Calculated properties

1. Cu2AgP2 in P-1, #2: r2SCAN+rVV10 density 6.33 g cm⁻³, formation energy ΔEcp relative to the most competing phases 176 meV atom⁻¹, E_coh 3.64 eV/atom, Fermi-level density of states 0.31 per eV per atom
2. NiHfSe4 in P21/m, #11: r2SCAN+rVV10 cell volume per atom 22.2 Å³/atom
3. MnAs2 in Pnnm, #58: PBEsol E_form -0.24 eV/atom
4. InTa2N2 in I4/mmm: r2SCAN E_form -0.70 eV/atom
5. orthorhombic cobalt diselenide(010) slab: r2SCAN vacuum work function 4.88 eV
6. Zr2Ge in Fddd, #70: r2SCAN density 7.02 g cm⁻³, E_coh 5.87 eV/atom, Fermi-level density of states 0.428 per eV per atom
7. CdTe2 in Pa-3: r2SCAN+rVV10 bulk modulus B 47 GPa
8. Ir2OsO6 in Pbcn, #60: r2SCAN total magnetic moment per atom 0.00 μ_B/atom
9. Al3O5 in Immm, #71: r2SCAN largest local moment 0.70 μB, saturation magnetic polarisation Js 0.00 T, energy of the lowest non-ferromagnetic order relative to the ferromagnetic state -2 meV per magnetic atom
10. YScZrO5 in P-1: r2SCAN density 5.01 g cm⁻³, formation energy ΔEcp relative to the most competing phases 48 meV atom⁻¹, E_coh 7.30 eV/atom
11. iron(III) phosphate in C2, #5: r2SCAN+U formation energy ΔEcp relative to the most competing phases 338 meV atom⁻¹
12. Ni2MnTe6 in P-31m, #162: r2SCAN+rVV10 density 7.24 g cm⁻³, formation energy ΔEcp relative to the most competing phases 36 meV atom⁻¹, E_coh 3.41 eV/atom, Fermi-level density of states 0.38 per eV per atom
13. Co3Pt2O7 in P3, #143: r2SCAN (remark: the magnetic order is undecided) largest local moment 2.48 μB, unsigned degree of spin polarisation at EF 45 %, energy of the lowest non-ferromagnetic order relative to the ferromagnetic state -2 meV per magnetic atom
14. Cu3Al2CrO6 in C2/m: r2SCAN+U E_form -2.17 eV/atom
15. Ru6Si in P63/m, #176: r2SCAN cell volume per atom 13.3 Å³/atom
16. Li7V5S12 in P-1, #2: r2SCAN bulk modulus B 61 GPa
17. infinite-layer CaCuO2, transition: Néel: r2SCAN+U linear response, Monte Carlo Néel temperature from linear-response theory 308 K
18. Fe12ThO20 in F23, #196: r2SCAN total magnetic moment per atom 0.00 μ_B/atom
19. ScAs3Se6 in P21/m: r2SCAN+rVV10 calculated minimum direct band gap 0.75 eV
20. NaCoTaO4 in P21/c: r2SCAN+U cell volume per atom 11.3 Å³/atom
21. Na7CuOs4Ta4O24 in R3, #146: r2SCAN+U density 7.66 g cm⁻³, formation energy ΔEcp relative to the most competing phases 32 meV atom⁻¹
22. MgRu5 in P-6m2, #187: r2SCAN density 10.46 g cm⁻³, formation energy ΔEcp relative to the most competing phases 100 meV atom⁻¹, E_coh 5.47 eV/atom, Fermi-level density of states 0.77 per eV per atom
23. Rh2Sb2Se5 in Cm, #8, spin-paired calculation: r2SCAN+rVV10 cell volume per atom 24.3 Å³/atom
24. NaCaCuCl4 in Pnma: r2SCAN E_form -1.93 eV/atom
25. BaBiVO5 in P1: r2SCAN+rVV10 total magnetic moment per atom 0.00 μ_B/atom
26. Ni2Sc2Te5 in P-1, #2: r2SCAN+rVV10 density 5.99 g cm⁻³, formation energy ΔEcp relative to the most competing phases 126 meV atom⁻¹, E_coh 4.19 eV/atom, Fermi-level density of states 0.37 per eV per atom
27. MnPdGe2 in P-3m1, #164: r2SCAN largest local moment 3.51 μB, saturation magnetic polarisation Js 0.60 T, unsigned degree of spin polarisation at EF 38 %, energy of the lowest non-ferromagnetic order relative to the ferromagnetic state 7 meV per magnetic atom
28. V4SiCO8 in P-1, #2: r2SCAN+U calculated minimum direct band gap 0.71 eV
29. NaAgSn2F10·2H2O in C2/m, #12: r2SCAN shear modulus G 10 GPa, tensile modulus 25 GPa
30. Ge3WN6 in R-3m, #166: r2SCAN density 6.85 g cm⁻³, formation energy ΔEcp relative to the most competing phases 218 meV atom⁻¹, E_coh 4.87 eV/atom
31. Bi2SnO4 in P42/mbc, #135: r2SCAN+rVV10 E_form -1.20 eV/atom
32. ErCrCoSi2 in P4/mmm, #123: r2SCAN cell volume per atom 15.3 Å³/atom